Calculated properties

compound, space group, case, functional, remark, "nearest-neighbour Ta–O distance, charge state +5 [angstrom]", "nearest-neighbour Ta–O distance, charge state +4 [angstrom]"
rhombohedral AlLaO₃, "R3̄c, no. 167", Taᵢ, HSE06, the guest may have taken a host atom's site; this charge state isn't settled, 1.88, 1.90